With DFT-r2SCAN, we obtain for PbHgNa2 (Cmcm, no. 63) a volume of 28.8 Å³/atom.
Calculations on AgPaSbN (P4/nmm, no. 129) with DFT-r2SCAN yield a volume of 19.6 Å³/atom.